Simulation summary

When a substitutional Si atom neighboring interstitial C in diamond (C) (charge +1, spin 1/2, about Cs symmetry, nucleus: Si with 4 C at 1.74 to 1.78 Å, part of the defect, 2.33 Å from the atom with the most spin) is calculated with HSE06, the integrated spin magnetization in the atom's Voronoi volume is 0.030 electrons, the integrated p spin density inside the atomic PAW sphere is -0.006 electrons and the atomic d spin population ρd (PAW sphere) is 0.024 electrons.
When S-site I in greenockite (CdS) (best-case growth conditions for incorporation, μ_I = -1.06 eV and μ_S = -1.57 eV with the elemental standard states as zero) is calculated with r2SCAN+rVV10 with HSE06 band edges + a hydrogenic model with r2SCAN's band mass (remark: not converged with the cell's size; not checked against measurements), the formation energy E_f of the defect with charge 0 for a Fermi level at the top of the valence band is 0.85 eV.
When a surface Pd atom (bonded to H and 9 Pd; level with the adsorbate-free surface's top heavy atom; one of 3 alike) beside adsorbed atomic H on clean Pd(111) surface (adsorption density 0.95 nm⁻²) is calculated with r2SCAN on r2SCAN+rVV10 geometries, the Pd Bader charge (ground state) is 0.01 e and the Pd Bader charge (core-hole state, incl. hole charge) is 0.20 e.
When the recoil ejection of SiF from the surface of fluorine-modified silicon (100) (starting surface: clean, p(2×2) asymmetric dimers, amount added: 5.1 atoms/nm²) (outward momentum normal to the surface imparted to the entire SiF moiety, attached via 3 Si–Si bonds with its Si lying 1.51 Å beneath the topmost atom, 1.18 nm² simulation cell, 0 K) is calculated with r2SCAN (remark: Bader's method divides the host's own bonds unreliably), the pre-kick Bader charge of the kicked Si is 0.83 e and the pre-recoil average Bader net charge of the silicon atoms bonded to it is 0.26 e.
We ran r2SCAN on C-site Cl neighboring Si-site Ti in 4H-SiC (4H host, defect charge +3, C site (C–Si 4 × 1.89 Å) and Si site (Si–C 4 × 1.88–1.89 Å)) and found that its mean Bader charge per atom for 3 C atoms lying 2.3 Å from the defect center is -2.45 e, its mean Bader charge per atom for 3 Si atoms lying 3.0 Å from the defect center is 2.70 e, its mean Bader charge on the 5 C atoms in the lower-valued of 2 groups at 3.4 Å from the defect centre is -2.72 e, its q_Bader(C) for one atom 3.4 Å from the defect center (higher of 2 distinct values at this distance) is -2.58 e, its mean Bader charge per atom for 3 Si atoms lying 3.6 Å from the defect center is 2.70 e and its mean Bader charge per atom for 3 C atoms lying 4.4 Å from the defect center is -2.72 e.
When a Zn atom (neighbours O at 1.91, 1.97, 2.04 and 2.06 Å; nearest metal Zn at 2.89 Å; 3.25 Å from the defect) at interstitial H (charge +1; as a hydroxyl; nearest metals Zn at 2.4 Å, In at 2.6 Å, In at 2.8 Å, In at 2.9 Å and In at 3.0 Å) in a-InZnO (In:Zn = 2:1) is calculated with LAK ΔSCF on r2SCAN geometries (remark: not checked against measurements; a learned potential made the glass; the structure isn't a minimum in HSE06; without the cell's charged background, about 0.2 eV higher per unit of positive charge), the Zn 2p XPS binding energy shift vs. the mean over Zn atoms in the defect-free film is 0.57 eV.
We ran LAK on r2SCAN geometries on Sn_Mg-doped MgZnO₂ (Pmc2_1, 3.12% of Mg sites, 6.6×10^20 cm^-3) (ordered-alloy model without spin-orbit coupling, periodic arrangement of neutral dopant atoms, undoped bulk r2SCAN cell dimensions) (remark: not checked against measurements) and found that its energy of the lowest VBM-derived level in the doped crystal relative to the undoped VBM is -0.249 eV, its spectral weight in the lowest-energy level arising from valence band edge splitting is 9 %, its ΔE on doping of the 2nd-lowest split VBM level is -0.008 eV, its second-lowest-sublevel spectral weight of the split valence band edge Ev is 67 %, its doping-induced shift of the third-lowest level into which the valence band edge splits is 0.136 eV and its weight of the third-lowest level split from the VBM is 17 %.
We ran r2SCAN+rVV10 on a stepped Pt(100) surface with a single Zr adatom at a close-packed step (remark: the adatom is metastable, as it's lower once it enters or rearranges the surface) and found that its closest Pt contact distance at the base of the step is 2.58 Å, its net Bader charge at the bottom of the step is 1.78 e and its absolute Hirshfeld spin moment at the foot of the step is 0.00 μ_B.
When Cl on Se's site in orthorhombic Sb2Se3 (Pnma) (on the 4c site with 3 Sb neighbours at a mean 2.76 Å) is calculated with r2SCAN+rVV10, the QTAIM charge of the Cl atom with the defect in the +1 charge state is -0.63 e and the QTAIM charge of the Cl atom with the defect in the -1 charge state is -0.65 e.
When an O-vacancy defect close to the Al₂O₃ (amorphous)/ZnO(11-20) heterointerface (5.5 Å into the ZnO from interface 1, total charge 0, reaction: the O vacancy + H2 → 2 H on its cations) is calculated with HSE06 (remark: one path at one site in one model; not checked against measurements), the forward barrier height is 0.51 eV, the Ea,rev is 1.62 eV and the ΔE_rxn is -1.11 eV.
When HBr attack on a Cd(OH)(H₂O)₂-SH cluster representing CdS with Cd–S bond rupture in aqueous medium (3 additional explicit water molecules, 1 M preassociated etchant, incoming ligand binds to the metal first) is calculated with r2SCAN-D4/SMD//B3LYP-D4 (remark: this method missed its lab check; the metal has fewer neighbors than in many solids, so may react far more easily than its film; the metal may hold too few waters; ωB97M-V's barriers on metals are below measured ones), the effective activation Gibbs energy at 25 °C (maximum rise above the lowest preceding minimum, reactants included) is 53.8 kJ mol⁻¹ and the decadic logarithm of the Eyring–Polanyi rate per bond in s⁻¹ at 25 °C with the pre-formed etchant complex at 1 mol dm⁻³ is 3.4.
We ran r2SCAN on Hf-site Si neighboring Hf-site Ti in m-HfO₂ (charge -1, C1 symmetry, local vibrational mode: the highest of 3, mainly a stretch of O-Si) and found that its fractional contribution to the kinetic energy of the mode from one oxygen atom located 1.64 Å from the defect silicon is 0.47, its fraction of the mode's kinetic energy localized on the defect's Si atom is 0.33 and its fractional contribution to the kinetic energy of the mode from one oxygen atom located 1.66 Å from the defect silicon is 0.10.
When Si-site Hf neighboring interstitial O in β-Si₃N₄ (spin state with total moment 0 μB for defect charge 0 and 1 μB for defect charge -1) is calculated with HISS (remark: a lower electronic state was found; one charge is never the lowest (negative U); such values missed their lab check), the vertical emission energy for radiative electron capture at charge state 0 is 0.42 eV, the vertical photoionisation energy for electron release from charge state -1 is 6.55 eV, the vertical photoluminescence energy for hole capture at charge -1 is 0.08 eV and the optical ionization energy (vertical) for hole detrapping from charge 0 is 6.20 eV.
When the etch step *Ga + *PH2 + HCl(g) → *Ga-Cl + PH3(g) (HCl turning PH2 into PH3; once the site has reacted with 2 HCl) on GaP (110) surface, no adsorbates (1.25 nm² surface cell) is calculated with r2SCAN+rVV10, the length of the newly formed Ga-Cl bond in the product is 2.13 Å.
When the etch step CH3F(g) → CH3 (on 3 Ta) + F (on 3 Ta) (CH3F breaking its C-F bond) on bare Ta(110) (1.23 nm² cell) is calculated with transition-state theory on rev-vdW-DF2//r2SCAN+rVV10 (remark: not checked against measurements), the log10 of the rate per empty site in s⁻¹ for gas-phase reactant at 1 Torr crossing the barrier at 25 °C is 1.0, the log10 of the rate per empty site in s⁻¹ for gas-phase reactant at 1 Torr crossing the barrier at 250 °C is 2.0, the log10 of the rate per empty site in s⁻¹ for gas-phase reactant at 1 Torr crossing the barrier at 600 °C is 2.8, the base-10 logarithm of the forward rate constant in s⁻¹ at 25 °C, with the adsorbed state as the initial state is 6.8, the base-10 logarithm of the forward rate constant in s⁻¹ at 250 °C, with the adsorbed state as the initial state is 9.6 and the base-10 logarithm of the forward rate constant in s⁻¹ at 600 °C, with the adsorbed state as the initial state is 11.1.
We ran PW6B95-D3(BJ)//ωB97X-D3(BJ) on the gas-phase reaction HfCpCl3 + B(OH)(OSiH3)2 → Hf(OB(OSiH3)2)Cl3 + CpH (second reactant: a molecular model of boron's hydroxyl; surface modeled: silica) (remark: not checked against measurements; another of the model's groups binds in the highest saddle, which may lie too low; part of the path wasn't followed, so the barrier may be higher) and found that its H(TS) − H(separated reactants) at 298 K on the singlet (S = 0) surface is 65.5 kJ mol⁻¹.